First-principles data

Within r2SCAN, As$_\text{Se}$ (site 2 of 2) in ordered CuAlS$_{0.5}$Se$_{1.5}$ (C2, #5) (1 out of 18) is found to have a unit-cell parameter a of 12.19 angstrom, a unit-cell edge length b of 5.523 angstrom, a c of 5.524 angstrom, a ⟨d⟩ from the doped site to its 4 NNs of 2.361 angstrom and a per-atom volume change ΔV/V$_0$ of 0.124 %. Within r2SCAN, bct Si (I4/mmm, #139) is found to have a unit-cell parameter a of 6.649 angstrom, a c of 3.842 angstrom, a theoretical density of 2.197 g cm⁻³, an average nearest-neighbor distance of 2.342 angstrom and a mean nearest-neighbour (NN) distance of silicon for a coordination number of 4 of 2.360 angstrom. Experimentally, Si (Fd-3m) has a density of 2.33 g/cm³ (bulk). Cu$_\text{Hg}$ in ordered Hg$_{0.5}$Mg$_{0.5}$Se$_{0.5}$Te$_{0.5}$ (R3m, #160) (1 out of 7) was studied in r2SCAN, where its unit-cell parameter a equals 4.430 angstrom, its c equals 21.55 angstrom, its ⟨d⟩ from the doped site to its 4 NNs equals 2.493 angstrom and its per-atom volume change ΔV/V$_0$ equals -2.663 %. Fe$_\text{Co}$ (site 1 of 3) in Co$_4$IrRu$_2$Ti (C2/m, #12) (1 out of 16) was studied in PBEsol, where its unit-cell parameter a equals 8.840 angstrom, its unit-cell edge length b equals 5.144 angstrom, its c equals 5.117 angstrom, its ⟨d⟩ from the doped site to its 12 NNs equals 2.570 angstrom and its per-atom volume change ΔV/V$_0$ equals 0.195 %.